{"compound": "the reaction cyclo[C(CC)CHCHC(CH2)CHCH]* + O* → cyclo[C(CC)CHCHC(CH)CHCH]* + OH* on Ru(0001)", "method": "harmonic transition-state theory on optB88-vdW//rev-vdW-DF2", "remark": "the same calculation in rev-vdW-DF2 missed its lab check on barriers", "lg(kf/s⁻¹) at 200 °C, site-normalised, unit coverages": -3.8, "lg(kf/s⁻¹) at 300 °C, site-normalised, unit coverages": -0.8, "lg(kf/s⁻¹) at 400 °C, site-normalised, unit coverages": 1.2, "common logarithm of the rate constant of the back reaction in s⁻¹ per site, at 300 °C and unit coverages": 5.7}
{"compound": "reaction of adsorbed HCOOH with adsorbed F to give adsorbed HCOO and adsorbed HF on Mo(110) pre-covered with 10.7 F atoms per nm²", "system": "A = 1.12 nm²", "method": "harmonic transition-state theory on RPBE//rev-vdW-DF2", "remark": "the layer rearranges into a higher form than its reference, and a lower one may exist; the layer has a lower arrangement that the search missed", "lg(kf/s⁻¹) at 200 °C, site-normalised, unit coverages": 6.3, "lg(kf/s⁻¹) at 300 °C, site-normalised, unit coverages": 7.4, "lg(kf/s⁻¹) at 400 °C, site-normalised, unit coverages": 8.1}
{"compound": "the reaction CHCHCHCHCHCHO* → CHCHCHCHCHCO* + H* on Rh(111)", "method": "harmonic transition-state theory on r²SCAN+rVV10//rev-vdW-DF2", "remark": "the same calculation in rev-vdW-DF2 missed its lab check on barriers; the slab's lower magnetic state isn't used", "log10 of the forward rate constant in s⁻¹ at 200 °C": 10.2, "log10 of the forward rate constant in s⁻¹ at 300 °C": 10.7, "log10 of the forward rate constant in s⁻¹ at 400 °C": 11.1, "common logarithm of the rate constant of the back reaction in s⁻¹ per site, at 300 °C and unit coverages": 6.4}
{"compound": "the reaction Cu(cyclo[CH2CH2CHCHCH2CHCHCH])(hfac)* → Cu(hfac)* + cyclo[CH2CH2CHCHCH2CHCHCH]* on Cu(111)", "system": "hfac: hexafluoroacetylacetonate", "method": "harmonic transition-state theory on rev-vdW-DF2", "remark": "this method missed its lab check on barriers; no saddle, as the path falls straight to the products", "log10 of the forward rate constant in s⁻¹ at 200 °C": 11.7, "log10 of the forward rate constant in s⁻¹ at 300 °C": 11.7, "log10 of the forward rate constant in s⁻¹ at 400 °C": 11.8, "common logarithm of the rate constant of the back reaction in s⁻¹ per site, at 300 °C and unit coverages": 12.7}
{"compound": "elementary step MoCl4* + SiH3* → MoCl3* + SiH3Cl* on Si-terminated Mo3Si(110)", "method": "harmonic transition-state theory on RPBE//rev-vdW-DF2", "lg(kf/s⁻¹) at 200 °C, site-normalised, unit coverages": 5.9, "lg(kf/s⁻¹) at 300 °C, site-normalised, unit coverages": 7.1, "lg(kf/s⁻¹) at 400 °C, site-normalised, unit coverages": 7.9, "common logarithm of the rate constant of the back reaction in s⁻¹ per site, at 300 °C and unit coverages": 1.1}
{"compound": "AlBrCl3* → AlBrCl2* + Cl* on Al/Sc-terminated Al3Sc(111)", "method": "harmonic transition-state theory on RPBE//rev-vdW-DF2", "log10 of the forward rate constant in s⁻¹ at 200 °C": 8.1, "log10 of the forward rate constant in s⁻¹ at 300 °C": 8.9, "log10 of the forward rate constant in s⁻¹ at 400 °C": 9.4, "common logarithm of the rate constant of the back reaction in s⁻¹ per site, at 300 °C and unit coverages": 3.7}
{"compound": "breakdown of Ti(HCl)NCl2 already adsorbed on N/Ti-terminated TiN(100) into TiNCl2* and HCl*", "method": "harmonic transition-state theory on optB88-vdW//rev-vdW-DF2", "remark": "the same calculation in rev-vdW-DF2 missed its lab check on barriers; a bond is so stretched that an adsorbate may be little more than its pieces; freeing the products takes more than this barrier; a reactant or product has no intact minimum", "log10 of the forward rate constant in s⁻¹ at 200 °C": 11.9, "log10 of the forward rate constant in s⁻¹ at 300 °C": 12.1, "log10 of the forward rate constant in s⁻¹ at 400 °C": 12.2}
{"compound": "step in which adsorbed CH3OH and adsorbed F react to give adsorbed CH3O and adsorbed HF on W(110)", "method": "harmonic transition-state theory on rev-vdW-DF2", "remark": "this method missed its lab check on barriers; a lower minimum lies just before the saddle", "lg(kf/s⁻¹) at 200 °C, site-normalised, unit coverages": 8.9, "lg(kf/s⁻¹) at 300 °C, site-normalised, unit coverages": 9.6, "lg(kf/s⁻¹) at 400 °C, site-normalised, unit coverages": 10.2}